Ti2BC (Amm2) | MS-PBEl (remark: doubtful: the cell and its end members may not have kept one structure) | mixing enthalpy with respect to Cmcm TiB and Cmcm TiC: 154.3 meV/atom